| Formula | Symmetry | Case | Theory | Remark | Result |
|---|---|---|---|---|---|
| adlayer of Cp on Al-terminated θ-CuAl2(001) | - | in-plane cell area 1.46 nm² | RPBE//rev-vdW-DF2 | not checked against measurements; the surface itself rearranges | E_form per adsorbate (mean, 4.8 nm⁻², reference states CH4(g), H2(g)) 7.17 eV; E_form per adsorbate (mean, 5.5 nm⁻², reference states CH4(g), H2(g)) 7.60 eV |
| a shorted capacitor of polar (Pca21) Hf0.5Zr0.5O2 (111) between Ru(0001) electrodes | - | 6 cation planes thick, ordered alloy, hcp Ru strained to fit the film, abrupt single-domain model, polarization counted from cubic fluorite, with 1/2 O removed and 1/2 F added for each outermost cation at its top interface, at the bottom electrode | PBEsol with a finer k-mesh on r²SCAN+rVV10 geometries | the same calculation in r2SCAN+rVV10 missed its lab check; includes any change in the interface's bonding | electron barrier change ΔΦn upon polarization switching (away from the electrode minus toward it) -0.23 eV |
| α-cristobalite SiO2(101) with 4.9 Q³ silanols/nm² | - | N atom (in C6H18N3Sn; bonded to 2 C and Sn; accepting an H bond from O; one of 2 alike) of the adsorbed product of the step O-H* + Sn(NMe2)4 → O-Sn(NMe2)3* + HNMe2, 0.61 nm⁻² coverage | HSE06 ΔSCF on r²SCAN+rVV10 geometries | its lab check passed, but had no case like this; the product may have lower forms | N 1s core ionization energy (relative to the vacuum level of the surface with no adsorbate, calibrated using one experimental peak) 404.78 eV |
| Σ59 (7-13)[11-2] symmetric tilt grain boundary in diamond-cubic Ge | - | - | r2SCAN | from thin grains and few k-points, so it can be tenths of an eV off | highest occupied level vs. bulk VBM -0.05 eV; lowest empty level referenced to the bulk CBM -0.06 eV |
| pair of neutral B and I atoms in vacuum | - | lowest-energy electronic state found | scalar-relativistic r²SCAN | - | highest occupied orbital eigenvalue εH at 0.2 Å -2.20 eV; highest occupied orbital eigenvalue εH at 0.25 Å -3.07 eV; highest occupied orbital eigenvalue εH at 0.3 Å -2.80 eV; highest occupied orbital eigenvalue εH at 0.35 Å -1.74 eV; highest occupied orbital eigenvalue εH at 0.4 Å -2.76 eV; highest occupied orbital eigenvalue εH at 0.45 Å -2.11 eV |
| cubic Y2O3 | Ia-3 | Sn on Y's site, charge +1, on the Y site with 6 O at 2.28 Å, atom: O with 1 Sn at 2.12 Å and 3 Y at 2.30 to 2.38 Å, 2.1 Å from the defect | PBEsol ΔSCF on r²SCAN geometries | such values missed their lab check | O 1s core-level binding energy shift from the defect-free crystal 0.55 eV |
| 4H-silicon carbide | P63mc, hexagonal | nearest-neighbor Si(C)–O(i) pair, 4H polytype, charge +2, C1 symmetry, local vibrational mode: the 2nd highest of 5, mostly of atoms other than the defect's O and Si, in a phonon gap | HSE06 at r²SCAN's lattice | its lab check passed, but had no case like this | harmonic vibrational frequency 713 cm-1 |
| Si(100)-(2×1):Cl with one Cl on each dimer atom | - | etch step (*Si)2(*SiCl)SiCl + Cl2(g) → (*Si)(*SiCl)SiCl2 + *SiCl (Cl2 breaking the Si-Si back bond), surface area of 1.18 nm² per cell | ωB97M-V//r²SCAN+rVV10 | not checked against measurements | reactant adsorption energy before reaction (negative means binding) -0.15 eV; product energy with respect to the separated reactants -1.74 eV |
| adlayer of CoCp on Co/Si-terminated CoSi(100) | - | in-plane cell area 1.56 nm² | rev-vdW-DF2 | not checked against measurements; the program warned about an electronic state | average formation energy per adsorbate at a coverage of 1.3 nm⁻², relative to bulk Co and gas-phase CH4 and H2 4.28 eV; average formation energy per adsorbate at a coverage of 4.5 nm⁻², relative to bulk Co and gas-phase CH4 and H2 5.32 eV |
| gaseous AlMe(OMe)2 | - | name: dimethoxo(methyl)aluminium | B2GP-PLYP-D3(BJ)//ωB97X-D3(BJ) | not checked against measurements; the ion is at best metastable | adiabatic electron affinity -0.10 eV; VDE of the anion 0.87 eV |
| ZnO (zinc oxide) | P63mc, hexagonal | Na on Zn's site at the prismatic stacking fault on (11-20), R = 1/2[1-101], q = -1 | r2SCAN | not checked against measurements | E_seg at the site nearest the fault plane, negative for binding -0.156 eV |
| Mg on Zn's site with added H near the interface of amorphous Al2O3 on amorphous InGaZn4O7 | - | 2.4 Å into the amorphous InGaZn4O7 from interface 1 | HSE06 | one site in one model; shallow levels aren't counted | stable charge q between the valence and conduction band edges of a-InGaZn4O7 1 e |
| wurtzite Al0.67Sc0.33N co-doped with Be on 8.33% of cation sites and O on 8.33% of anion sites | - | zero external stress, random alloy modelled by one Al28Sc16Be4N44O4 SQS | LDA | not checked against measurements | unit-cell edge length a 3.237 angstrom; cell length c 4.860 angstrom |
| GaAs | F-43m | recoiling As atom, bonded to 4 Ga, 144-atom cell at 0 K, kicked about 3° off [110], 33° from pointing at a bonded neighbour, on a line that passes 0.2 Å from the As atom 4.0 Å ahead, one trajectory after a recoil of 27.1 eV | r²SCAN molecular dynamics | - | potential energy relative to the perfect crystal at 5.37 fs 1.25 eV; potential energy relative to the perfect crystal at 8.15 fs 2.98 eV; potential energy relative to the perfect crystal at 12.56 fs 6.61 eV; potential energy relative to the perfect crystal at 19.21 fs 7.49 eV; potential energy relative to the perfect crystal at 26.37 fs 6.06 eV; potential energy relative to the perfect crystal at 40.45 fs 11.44 eV |
| (111) face of bare silver | - | ordered monolayer of the phosphonic acid C12H27O3P (R-PO(OH)2 → RPO3H* + ½ H2, R = dodecyl), 3.47 molecules/nm², 1 per cell | BEEF-vdW on rev-vdW-DF2 geometries | not checked against measurements | energy change per molecule on reaction of the gas with the uncoated surface (negative if energy is released) -1.49 eV; surface work function prior to functionalisation 4.68 eV |
| gas-phase reaction Fe(dmp)3 → Fe(dmp)2 + dmp | - | dmp: 3-dimethylaminopropyl | ωB97M(2)//PBE0-D3(BJ) | not checked against measurements; a ground state's spin is unsure | bond dissociation enthalpy (BDE) at 298 K 156.4 kJ mol⁻¹ |
| the gas-phase dissociative electron attachment e⁻ + SnHEt → SnEt⁻ + H | - | - | CCSD(T)//ωB97X-D3(BJ) | not checked against measurements | thermochemical threshold at 0 K 1.63 eV |
| pair of neutral K and V atoms in vacuum | - | lowest-energy spin-unrestricted solution found | scalar-relativistic r²SCAN | - | net unpaired electron count at an internuclear distance of 1.1 Å 4; net unpaired electron count at an internuclear distance of 1.2 Å 4; net unpaired electron count at an internuclear distance of 1.3 Å 4; net unpaired electron count at an internuclear distance of 1.4 Å 4; net unpaired electron count at an internuclear distance of 1.5 Å 4; net unpaired electron count at an internuclear distance of 1.6 Å 4 |
| AlSb (aluminum antimonide) | F-43m, cubic | Ru(Al) center | DD-RSH-CAM | spin-orbit coupling matters here, and is left out; less sure for a partly filled d or f shell | (+/0) CTL above the VBM 0.46 eV; (+/0) CTL below the CBM 1.33 eV |
| F-43m 3C-SiC with 1.56% N occupancy of the Si site (7.6×10²⁰ cm⁻³) | - | neutral dopants in a periodic supercell, lattice constants fixed at the undoped r2SCAN values, 3m site symmetry, without SOC | TASK on r²SCAN geometries | not checked against measurements | calculated average energy above Ev of the dopant-induced gap band in the majority-spin channel 1.09 eV; calculated bottom of the majority-spin impurity band in the band gap, measured from the valence band maximum 0.89 eV; calculated upper limit of the majority-spin band of impurity gap states above the valence-band maximum (VBM) 1.17 eV; occupancy of the majority-spin in-gap impurity band 100 %; N character of the majority-spin in-gap impurity band 34 %; fraction of the majority-spin in-gap impurity band localized on the nearest neighbors of N 33 % |
| B-niobium pentoxide | - | Zn(i) center | HSE06 | a lower state may be missing; a further charge may be stable; this method missed its lab check | most positive stable charge 2 e; lowest charge state that is stable 0.00 e |
| nonpolar orthorhombic Pbcn polymorph of HfO2 at cation fractions of 6.25% Sc and 6.25% Nb | - | zero external stress, random alloy modelled by one Hf28Sc2Nb2O64 SQS | r²SCAN+rVV10 | not checked against measurements | energy relative to the polar o-phase (Pca2_1) 56.5 meV per formula unit |
| Ge–Si bond cleavage in Ge(SiH3)(OH)2-SiH3 (a cluster model of SiGe) by HF2⁻ in aqueous solution | - | 1 further explicit water, etchant at 1 mol/L, associative path | ωB97M-V/C-PCM//B3LYP-D4 | this method missed its lab check; no saddle was found, so a constrained structure stands in for it; with so few waters the separated reactants lie too high, so the etchant seems too reactive | Gibbs energy at 25 °C of the second transition state, where the germanium–silicon bond breaks, referenced to infinitely separated reactants 124.7 kJ mol⁻¹ |
| first intermediate along the pathway for aqueous Ge–O cleavage by H3PO4 in GeO2 modeled as the GeCl(OH)2-OGeH3 cluster | - | 3 further explicit waters, etchant at 1 mol/L, associative path; at this point: adduct | ωB97M-V/SMD//B3LYP-D4 | - | Ge–O(leaving group) Wiberg bond index 0.72; intrinsic atomic orbital partial charge on the central germanium atom 1.61 e; IAO partial charge of the leaving oxygen atom -0.90 e |
| gas-phase ion-pair formation e⁻ + SnCl2(OMe2) → SnCl2⁻ + Me2O⁺ + e⁻ | - | - | r²SCAN-D4//ωB97X-D3(BJ) | not checked against measurements | thermochemical threshold at 0 K 8.55 eV |
| SrAl2 | Imma, orthorhombic | r²SCAN meta-GGA geometry, axes labelled b, c, a from longest to shortest | LAK + Boltzmann transport with a constant relaxation time | the same calculation in r2SCAN missed its lab check on Hall coefficients for a constant mean free path; a component's sign depends on the scattering that is assumed; so anisotropic that a polycrystal's value can lie far from the mean | 295 K ordinary Hall coeff. (low field, B along a, − for electrons, + for holes) 9.62 ×10⁻¹⁰ m³/C; ordinary Hall coefficient R0 at 295 K in a weak field parallel to b (negative for electron-like carriers) 29.5 ×10⁻¹⁰ m³/C; RH (ordinary, B → 0, B ∥ c, T = 295 K, negative if electron-like) 15.3 ×10⁻¹⁰ m³/C; ordinary RH at 295 K (low-field limit, directional average, negative if electron-like) 18.1 ×10⁻¹⁰ m³/C |
| amorphous InGaZnO_x (In/Ga/Zn molar ratio 3/2/1) | - | In atom (bonded to 5 O; to 6 O without the defect; 3.00 Å from the defect) at interstitial H (charge -1; as a hydroxyl; nearest metals Ga at 2.4 Å, Zn at 2.6 Å, In at 2.7 Å, Ga at 2.8 Å and In at 2.9 Å) | HSE06 on r²SCAN geometries | such values missed their lab check, which had only other elements; a learned potential made the glass; it may ionize in a larger cell; metals trap two of the electrons, and in HSE06 such forms are almost never as stable as charge +1 | ¹¹⁵In NQCC (C_Q) -183 MHz |
| diffusion of the Ni self-interstitial along the (110) twin boundary in MnP-type NiSi | - | - | r2SCAN | not checked against measurements | migration energy barrier in the [001] direction 1.28 eV |
| amorphous ternary oxide containing gallium and zinc in a mole ratio of 1 to 5 | - | Zn atom (bonded to 4 O; 3.61 Å from the defect) at interstitial H (charge -1; as H on metal; nearest metals Zn at 1.6 Å, Zn at 1.8 Å, Zn at 1.9 Å, Zn at 3.3 Å and Zn at 3.4 Å) | r2SCAN | such values missed their lab check; a learned potential made the glass; usually not the lowest form at this charge | C_Q(⁶⁷Zn) 16.2 MHz; EFG asymmetry parameter η 0.24 |
| bare a-InGaZnO4 | - | F atom (bonded to Mo; one of 4 alike) of intact adsorbed MoF6, 0.86 nm⁻² coverage | r²SCAN ΔSCF on r²SCAN+rVV10 geometries | its lab check passed, but had no case like this; one small patch, and a learned potential made the glass; partly dissociated, with a bond stretched by over 18%; a bond of the surface opens; less sure, as electrons probably drifted into a level that the hole pulls down | F 1s core ionization energy (relative to the vacuum level of the surface with no adsorbate, calibrated using one experimental peak) 691.05 eV |
| MoOI3* → MoOI2* + I* on the Si-terminated (10-11) surface of hexagonal MoSi2 | - | - | r²SCAN+rVV10//rev-vdW-DF2 | this method puts whole depositions too far uphill; the surface itself rearranges | reaction energy for separately adsorbed reactants and products -0.90 eV |
| bare copper(111) | - | H2 adsorbed on a full inhibitor layer of butylphosphonic acid (bound by BuPO3H2 → PC4H10O3* + ½ H2; 5.4 per nm²), A = 1.48 nm² per cell | rev-vdW-DF2//r²SCAN+rVV10 | r2SCAN+rVV10 missed its lab check on layers' densities and losses; includes a rearrangement of the surface | ΔE_ads for the molecularly adsorbed state (negative = stable) -0.04 eV |